Calculated properties

A neutral Mg interstitial (Mg$_{\mathrm{i}}$) in Mg$_5$Rh$_4$In [P4/mmm, no. 123] (40-atom cell) was studied in r2SCAN, where its density of states within about 0.4 eV of the Fermi level equals 0.437 states/eV per atom.